{"compound": "SrBaSi4", "space_group": "No. 164", "system": "NM calculation", "method": "r²SCAN", "crystallographic density Dx [g cm⁻³]": 3.81, "cohesion energy [eV per atom]": 4.17, "density of states at the Fermi level [per eV per atom]": 0.212}
{"compound": "Mg2SrAs2", "space_group": "No. 164", "method": "r²SCAN+rVV10", "crystallographic density Dx [g cm⁻³]": 3.84, "decomposition energy ΔEd (compound minus competing phases) [meV/atom]": -130, "cohesion energy [eV per atom]": 3.50}
{"compound": "In2PdMg2", "space_group": "No. 123", "method": "r²SCAN", "crystallographic density Dx [g cm⁻³]": 6.24, "decomposition energy ΔEd (compound minus competing phases) [meV/atom]": 34, "cohesion energy [eV per atom]": 2.82, "density of states at the Fermi level [per eV per atom]": 0.29}
{"compound": "hexagonal BiNa3", "space_group": "No. 194", "method": "r²SCAN+rVV10", "crystallographic density Dx [g cm⁻³]": 3.81, "decomposition energy ΔEd (compound minus competing phases) [meV/atom]": -127, "cohesion energy [eV per atom]": 1.98, "measured": "density 3.7 g/cm³ (X-ray density)"}
{"compound": "WMoSeS3", "space_group": "P3m1", "method": "r²SCAN+D4", "crystallographic density Dx [g cm⁻³]": 6.14, "decomposition energy ΔEd (compound minus competing phases) [meV/atom]": 30}
{"compound": "BiPbAsTe", "space_group": "No. 123", "method": "vdW-DF3-opt2", "crystallographic density Dx [g cm⁻³]": 8.39, "decomposition energy ΔEd (compound minus competing phases) [meV/atom]": 123, "density of states at the Fermi level [per eV per atom]": 0.10}
{"compound": "IrTh", "space_group": "No. 62", "method": "r²SCAN", "crystallographic density Dx [g cm⁻³]": 14.97, "decomposition energy ΔEd (compound minus competing phases) [meV/atom]": 27, "cohesion energy [eV per atom]": 7.60, "density of states at the Fermi level [per eV per atom]": 0.58}
{"compound": "Ru3P2", "space_group": "No. 164", "method": "r²SCAN", "crystallographic density Dx [g cm⁻³]": 8.81, "decomposition energy ΔEd (compound minus competing phases) [meV/atom]": -38, "cohesion energy [eV per atom]": 5.69, "density of states at the Fermi level [per eV per atom]": 0.44}